According to RPBE//rev-vdW-DF2, Ru(cymene)(tmm) adsorbed on Ru(0001) precovered with 1.9 tmm per nm² (1.59 nm² cell, cymene: p-cymene, tmm: trimethylenemethane) (remark: the same calculation in rev-vdW-DF2 missed its lab check on clean surfaces) has an adsorption energy, with more negative values meaning stronger binding of 0.64 eV. According to LDA, Y-substituted Pbca HfO2 (antipolar orthorhombic), Y/(all cations) = 6.25%, compensating O vacancy site fraction = 1.56% (on a (111) polar-phase template at +2% epitaxial strain, in its own energetically favored orientation, one Hf30Y2O63 quasirandom configuration) (remark: not checked against measurements) has a minimum pseudocubic lattice parameter of 5.044 Å, a pseudocubic lattice parameter b_pc, with a_pc ≤ b_pc ≤ c_pc of 5.059 Å and a long-axis lattice parameter of the pseudocubic cell of 5.217 Å. At the r²SCAN on HSE06 geometries level, the complex formed by a substitutional Zr impurity at the Hf site and a substitutional Zr impurity at the Hf site (ZrHf–ZrHf) in baddeleyite-type HfO2 (charge -1, spin 1/2, about C1 symmetry, nucleus: Hf with 7 O at 2.03 to 2.25 Å, 3.35 Å from the atom with the most spin) shows a ∫(ρ↑ − ρ↓) dV over the atom's Voronoi cell of 0.034 electrons. At the GGA-PBEsol level, an ordered alloy with Si on 1 of 16 Ge sites in Ge [Fd-3m] (neutral Ge15Si cell of symmetry F-43m, in shear on (111) along [11-2], other stresses relaxed) shows a true stress in shear at 1.4% strain of 0.58 GPa, a true stress in shear at 3.5% strain of 1.39 GPa, a true stress in shear at 7% strain of 2.57 GPa, a true stress in shear at 10.5% strain of 3.47 GPa, a true stress in shear at 14% strain of 4.13 GPa and a true stress in shear at 17.5% strain of 4.62 GPa. According to r²SCAN with HSE06 band edges, a substitutional N impurity at the Se site (NSe) in MgSe4Zn3 [P-43m] (atomically ordered alloy) (remark: a further charge may be stable; this method missed its lab check) has a highest stable defect charge state of 0.00 e and a lowest stable defect charge state of -1 e. According to rev-vdW-DF2, MoCl4 on the Si-terminated (110) surface of Mo3Si precovered with 5.9 I/nm² (in-plane cell area 1.35 nm²) (remark: this method missed its lab check on clean surfaces; it may split as it lands; it binds differently on the clean surface) has an adsorption energy penalty vs. the clean surface (positive = weaker binding) of 2.90 eV. At the HSE06 on r²SCAN geometries level, an O atom (bonded to 1 In and 2 Ga; 3.97 Å from the defect) at an O vacancy (charge +2; the missing O was bonded to 3 Ga; nearest metals Ga at 1.9 Å, Ga at 2.2 Å, Ga at 2.8 Å, Ga at 3.0 Å and Ga at 3.3 Å) in amorphous In-Ga-O with In:Ga = 1:5 (remark: such values missed their lab check; a learned potential made the glass; includes a lasting rearrangement of the glass) shows a C_Q(¹⁷O) of 5.52 MHz. According to harmonic transition-state theory on RPBE//rev-vdW-DF2, the reaction MoCl5* → MoCl4* + Cl* on Mo(321) precovered with 10.8 H per nm² (1.11 nm² cell) (remark: the saddle has no imaginary mode on a rigid slab; the layer rearranges into a higher form than its reference, and a lower one may exist; any barrier to entering the layer is left out; may be too fast, as any rise to the separated fragments isn't counted; further bonds break past the saddle) has a log10(reaction probability per collision from the gas) at 300 °C, site blocking by the layer ignored of 0.0. According to RPBE on rescaled r²SCAN geometries, a free-standing 1.25 nm thick (101) film of IrSi [Pnma] (atomic layers: 18, termination: Ir on Si (both faces), unrelaxed first interlayer spacing: 0.21 Å, temperature: 300 K, current direction: [10-1]) (remark: not checked against measurements; functionals differ widely on its moments) has a width-normalized ballistic conductance of 4.28 G₀/nm, a ballistic Landauer conductance per cross-sectional area G/A of 0.263 ×10¹⁵ S/m², a bulk-normalized ballistic conductance per area of 0.986 and a conductivity relative to bulk at the same constant relaxation time of 0.842. According to r²SCAN, a near-interface Ga dangling bond (three N neighbours) with an extra Br, Si3N4 on polar-face GaN (at a depth of 0.6 Å in GaN, measured from interface 1 between its Ga face (0001) and Si3N4) (remark: one site in one model; the site was built around H, so may be tight; a lower structure may be missing; the passivant also bonds to other atoms; not checked against measurements) has a binding energy with respect to atomic Br (positive = exothermic binding), q = 0 → 0 of 2.16 eV and a bromine binding energy referenced to the isolated atom (Fermi energy at the center of the GaN bandgap, positive if favorable) of 1.37 eV. According to r²SCAN ΔSCF, the complex formed by a substitutional S impurity at the N site and a substitutional Zn impurity at the Al site (SN–ZnAl) in AlN (charge 0, atom: Zn with 3 N at 1.97 to 1.98 Å and 1 S at 2.25 Å, part of the defect) (remark: such values missed their lab check, which had only other elements) has a Zn 2p binding energy minus that of zinc substituting for aluminum in charge state -1 of 0.88 eV, an initial-state component of the Zn 2p XPS chemical shift, referenced to zinc substituting for aluminum in the -1 charge state of 1.15 eV and a final-state contribution to the Zn 2p core-level shift relative to Zn on the Al site in charge state -1 of -0.27 eV. At the r²SCAN+rVV10 level, one NO molecule in amorphous TiSi2O6 network (at one cell's bottleneck, in a ring of 3 Ti, 3 Si and 6 O atoms, centred 2.16 Å from the nearest atom of the undisturbed glass, closest contact N to O 2.32 Å, at the transition state) (remark: a learned potential made the glass; the search can miss sites where the gas takes an electron or reacts) shows a largest harmonic wavenumber of the guest species with the host immobilized of 1930 cm⁻¹, a guest harm. vib. freq. (2nd highest, glass fixed) of 300 cm⁻¹, a 3rd highest harmonic frequency from the guest-only partial Hessian of 250 cm⁻¹, a 4th highest harmonic normal-mode frequency of the gas species with the glass network fixed of 240 cm⁻¹ and a 5th highest harmonic normal-mode frequency of the gas species with the glass network fixed of 180 cm⁻¹. At the r²SCAN level, an O atom (bonded to 2 In and 2 Zn; 2.65 Å from the defect) at an O vacancy with one H 2.2 Å away (charge -1; as H on metal; the missing O was bonded to 2 In and 1 Zn; the metals nearest to the vacant site are In at 1.6 Å, In at 1.8 Å, Zn at 2.3 Å, In at 3.2 Å and In at 3.3 Å) in amorphous In-Zn oxide (In:Zn = 1:1) (remark: not checked against measurements; a learned potential made the glass; the structure isn't a minimum in HSE06; it may ionize in a larger cell; metals trap two of the electrons, and in HSE06 such forms are almost never as stable as charge +1; without the cell's charged background, about 0.2 eV higher per unit of positive charge; with the core hole its sign may differ) shows an initial-state ΔBE(O 1s) vs. the O mean in the defect-free film of 0.07 eV and an initial-state oxygen 1s core-electron binding energy minus that of the same atom without the defect of -0.10 eV. At the optB88-vdW//rev-vdW-DF2 level, the reaction HCOOH* → COOH* + H* on Rh(111) precovered with 1.9 (EtCp) per nm² (1.57 nm² cell) (remark: the same calculation in rev-vdW-DF2 missed its lab check on clean surfaces' barriers; any barrier to entering the layer is left out) shows an apparent activation energy relative to the gas-phase reactant of -0.23 eV. At the rev-vdW-DF2 on r²SCAN+rVV10 geometries level, the reaction Si-O + CH3OH → Si-OCH3 + H-O of one molecule with one Si-O bond in bridged organosilica glass (SiCOH) with 25% CH2 and 75% O bridges (simulated as Si32C16O48H32) (attack at the Si of one SiO3C1 unit, 1.62 Å bond taken as typical, leaving O shared by 2 Si with a bridging angle of 133°) (remark: barely checked against measurements; the glass is a bond-switching model; probably about 0.2 eV too low, to judge by coupled cluster on molecules; the highest of 2 saddles) shows a relative TS energy ΔE_TS (w.r.t. the gas-phase reactant and guest-free glass) of 1.79 eV and an energy barrier relative to the most stable pre-reaction complex at the bond of 2.45 eV. At the HISS level, a substitutional Bi impurity at the La site (BiLa) in A-La2O3 (total magnetic moment 0 μB for q = 0 and 1 μB for q = -1, metastable configuration at q = 0) (remark: one charge is never the lowest (negative U); such values missed their lab check) shows a vertical photoionization energy for electron emission from charge state -1 of 2.85 eV. According to DD-PBE0, one F atom replacing one O atom in amorphous In-Ga-Zn oxide (In:Ga:Zn atomic ratio 3:2:1) (original O-site coordination: 1 Ga + 3 In at 1.97, 2.12, 2.19 and 2.22 Å, respectively) (remark: a learned potential made the glass; not checked against measurements; one site in one model) has a Fermi level, counted upwards from the conduction band minimum, at which the ion takes two electrons and parts into a neutral O vacancy and a distant ion (charge +1) of 0.39 eV. According to LDA, monoclinic (P21/c) Hf0.5Zr0.5O2 with Y on 6.25% of the cation sites and H on 3.12% of the anion sites (stress-free, one quasi-random Hf15Zr15Y2O62H2 cell) (remark: not checked against measurements) has a direction-averaged optical permittivity of 5.09. According to LDA, a bilayer of α-In2Se3-type In2Te3 (fourfold side down) on α-In2Se3-type In2Te3 (fourfold side up) sliding from AcBbA BaAcB to AcBbA CbBaC stacking (site order: bottom to top, uppercase = anion) (remark: not checked against measurements; the LDA lacks long-range dispersion) has an interlayer binding energy (in AcBbA CbBaC stacking) of 11.80 meV/Å². At the ωB97X-D3(BJ) level, the gas-phase proton-transfer reaction TaBr5 + H2O2 → Ta(OOH)Br4 + HBr shows a Δ‡S at 298 K and 1 bar (singlet PES, referenced to separated reactants) of -160.4 J/(mol K) and a change in zero-point energy on going from the free reactants to the singlet transition state of -10.2 kJ/mol. At the optB86b-vdW on r²SCAN geometries level, a substitutional Zn impurity at the Ru site (ZnRu) in RuTi [Pm-3m] (element-rich limits at μ_i = μ_i(pure element) or where a vacancy formation energy reaches zero, other compounds neglected) (remark: not checked against measurements) shows a solution energy of Zn under Ru-rich conditions, relative to bulk Zn of 1.37 eV and a solution energy of Zn under Ti-rich conditions, relative to bulk Zn of -0.16 eV. According to r²SCAN ΔSCF on r²SCAN+rVV10 geometries, a surface Ga atom (bonded to 3 O, and to O of the adsorbate; 0.1 Å above the adsorbate-free surface's top heavy atom) beside intact adsorbed hexafluoroacetylacetone (enol) on bare β-Ga2O3(010) (coverage 0.73 per nm²) (remark: its lab check passed, but had no case like this; the surface is metastable, as it has a lower form; its calibration, in a metal, may not carry over; at best metastable, as a reacted form is lower; a bond of the surface opens) has a binding energy E_b of the gallium 2p3/2 level with respect to the vacuum level of the surface without adsorbates (calibrated to one measured line) of 1123.58 eV. At the DD-PBE0 on HSE06 geometries level, the complex formed by a substitutional Mg impurity at the Ga site and H at an interstitial site (Mg(Ga)–H(i)) in AsGa (charge -1, spin 1/2, about Cs symmetry, nucleus: As with 1 H at 1.71 Å, 3 Ga at 2.45 to 2.57 Å and 1 Mg at 2.58 Å, 1.71 Å from the atom with the most spin) (remark: this charge is never the stable one; not fully relaxed; the isotropic part lacks core polarization) shows an A_iso(⁷⁵As) of 573 MHz and a ⁷⁵As anisotropic hyperfine constant b (A∥ = a + 2b) of 23.5 MHz. According to rev-vdW-DF2, the reaction Ni(CH2CHCH2)Cp(g) + 21/2 O2(g) → Ni(s) + 8 CO2(g) + 5 H2O(g) (remark: this method missed its lab check, putting depositions too far uphill) has a ΔE_el for the reaction of -44.87 eV, a reaction free energy ΔG(T = 200 °C, p_i = 1 bar for each gas) of -45.23 eV, a reaction free energy ΔG(T = 300 °C, p_i = 1 bar for each gas) of -45.38 eV and a reaction free energy ΔG(T = 400 °C, p_i = 1 bar for each gas) of -45.53 eV. At the r²SCAN+rVV10 level, polar Pca2₁ Hf0.5Zr0.5O2 with cation-site fractions of 3.12% Ga and 3.12% P (cell and ions relaxed to zero stress, single Hf15Zr15GaPO64 SQS cell) (remark: not checked against measurements) shows an a-axis length of 5.265 Å, a unit-cell parameter b of 5.035 Å and a c-axis length of 5.064 Å. At the r²SCAN+rVV10 level, the etch step (*Ge)GeH3 → *GeH + GeH2(g) (GeH2 leaving; once the site has reacted with 2 H2) on Si0.5Ge0.5(100)-(2×1), with one H on each dimer atom (1.22 nm² cell) (remark: its k-points omit Γ, so the gap may be too wide; one random arrangement of the alloy) shows an E_HOMO (slab, before reaction, vs. vacuum) of -5.10 eV and a vacuum-aligned LUMO level of the starting slab of -3.30 eV. At the LAK on r²SCAN geometries level, an O atom (bonded to 2 In and 2 Ga; 2.83 Å from the defect) at interstitial H (charge -1; as H on metal; nearest metals Ga at 1.7 Å, In at 2.3 Å, Ga at 2.9 Å, Ga at 3.2 Å and In at 3.3 Å) in amorphous In-Ga-O with In:Ga = 3:1 (remark: such values missed their lab check; a learned potential made the glass; usually not the lowest form at this charge) shows a C_Q(¹⁷O) of 3.94 MHz. According to r²SCAN, vacancy-assisted Hf migration in AlIr [Pm-3m] (Hf substituting for Ir together with an Ir vacancy as the initial state, whose lowest-energy solute-vacancy complex places Hf on an Al site) (remark: not checked against measurements; the ideal crystal is unstable in this method; may not be converged with the cell's size; the host rearranges differently round the pair and the lone vacancy) has a binding energy of the solute–vacancy pair (positive values mean binding) of 0.60 eV. According to RPBE ΔSCF on r²SCAN+rVV10 geometries, an F atom (bonded to Al and 2 Ru of the surface) of reacted SF4 (split into FS (on Ru), F (on Al) and 2 × F (on Al and Ru)) on bare RuAl(110) (coverage 1.00 per nm²) (remark: not checked against measurements; other products may be lower) has a ΔE_B(F 1s) + Φ(adsorbate-free surface), relative to the average over 4 F bonded to S in gaseous SF4 of -4.95 eV. At the HSE level, Fe at an interstitial site (Fe(i)) in sapphire (Al2O3) (μ_tot(q = +4) = 2 μB, μ_tot(q = +3) = 1 μB) (remark: an unsure charge correction; such values missed their lab check) shows a PL FWHM (0 K, electron capture, initial charge +4) of 0.70 eV. According to PBEsol on rescaled r²SCAN geometries, Br trapped at a vacancy of Al in AlNi3 [Pm-3m] (Br at a site neighboring 12 Ni) (remark: not checked against measurements; run without spin, though r2SCAN would give the crystal moments; the small cell strains the interstitial, raising its energy) has an E_b of interstitial Br to the vacancy (no ZPE, E_b > 0 for attraction) of 5.34 eV and an E_b(Br–vacancy) for interstitial Br (positive = bound, incl. r²SCAN ZPE) of 5.38 eV. According to r²SCAN, Sr-doped InGaZnO4 (R3m, 6.25% of Zn sites, 7.7×10²⁰ cm⁻³) (Ga/Zn layer-ordered crystal, charge-neutral dopants repeated periodically, cell at the pristine-host r2SCAN lattice, dopant site symmetry m (Cs)) (remark: not checked against measurements) has an average distance from Sr to its nearest neighbors of 2.302 Å, a shortest nearest-neighbour bond length at the strontium atom of 2.254 Å, a max. Sr NN distance of 2.318 Å, a displacement of the Sr atom from its ideal lattice site of 0.05 Å, a mean nearest-neighbour distance at the substitution site in the pristine host of 1.987 Å and an average linear lattice strain if the cell were allowed to relax of 0.360 %.